Simulation summary

When the (11-20) surface of Sc2AsSe (R-3m) (3.8 Å film) is calculated with r2SCAN meta-GGA, the work function is 3.34 eV.